DFT results

Al3Ga2InSe3S3 (P31m, #157); MS2 (remark: doubtful: it includes the strain energy of another functional's geometry); E_mix (ref. GaAlSeS and InAlSeS, both P3m1): 1.534 meV per atom